DFT results

[r2SCAN+rVV10] charge-compensated Sr-doped tetragonal Hf0.5Zr0.5O2 (P42/nmc) with Sr on 3.12% of cation sites and vacancies on 1.56% of O sites, clamped to the polar phase's (111) plane at -2% biaxial strain, in its own lowest orientation, one quasi-random Zr16Hf15SrO63 cell (remark: not checked against measurements; the tetragonal cell is distorted, and is tetragonal only on average): average ion-clamped dielectric constant ε_∞ = 4.86
[r2SCAN+rVV10] otherwise H-covered Si(001)-2×1, band of the antisymmetric Si-H stretch of SiH2 bonded to two Si (one mode per cell) at the reacting site after the step Si2H6(g) → Si2H5* + H* (at the two atoms of one dimer (bare Si and bare Si)), 2.4 nm² cell (remark: not checked against measurements; this method's intensities are noisy on Si and Ge, and weak ones by twofold or more; the product may have lower forms): integrated IR absorption intensity per cell, polarised along the surface normal = 15 km/mol